Computed values

CaNiIn2 [Cmcm], (170) surface, no spin; r2SCAN meta-GGA; surface energy 0.85 J/m²
EuPtGa [Pnma]; r2SCAN meta-GGA; energy of formation -1.00 eV per atom
rock-salt strontium sulfide; r2SCAN meta-GGA; energy of formation -2.46 eV per atom [experimental value: formation enthalpy -113.1 kcal/mol (298 K)]
TiMn₂B₄ [Immm]; PBEsol+DMFT at 600 K with a fixed double counting; magnetic ions' share of the states at the poorer edge of the gap by DMFT, taken as 0 if there is no gap or a wide band sets it 0.00 %; mean lasting moment of the Mn atoms by DMFT 1.67 μB